Q: What does HSE give for MgAg2SnSSe3 (space group Cm, No. 8)?
A: The mass density is 4.885 g/cm³, the average distance from each atom to its closest neighbor is 2.508 Å, the cell length a is 8.266 Å, the b is 8.361 Å, the lattice constant c is 7.423 Å and the interaxial angle β in the conventional cell is 123.7 degrees.

Task: estimate the r²SCAN result for LuAlSn (space group P-6m2).
Answer: mass density 8.052 g/cm³, average distance from each atom to its closest neighbor 2.936 Å, cell length a 4.829 Å, lattice constant c 3.275 Å and average nearest-neighbor distance at the 12-coordinate Lu site 3.233 Å